hybrid DFT (HSE06) predicts that AgZnInS3 [Cm, #8] (on the lattice of AgCdInS3) has a calculated smallest direct gap of 1.398 eV.

DFT (LDA) gives ReNCl4 [I4] (at 4 GPa) a calculated smallest direct gap of 0.672 eV.

hybrid DFT (HSE06) gives BeO2 [Pa-3] a calculated smallest direct gap of 6.794 eV.

B3LYP gives Ag2AlBSe4 [I-4, #82] a calculated smallest direct gap of 2.740 eV.